Calculated properties

According to PET-OMat-S (machine-learned potential), trigonal MgY₂Rh₃ (space group P3̄m1) has a lowest zone-center optical phonon frequency (negative if imaginary) of 54.44 cm^-1.